HSE06 gives Fe_W point defect in suspended monolayer 2H-WSe2 (remark: such sites, shapes and spins missed their lab check) a Bader charge of the Fe atom in charge state -2 of 1.07 e.